Ti5P3 in P63/mcm
functional: PBEsol
ΔH$_f$: -1.23 eV atom⁻¹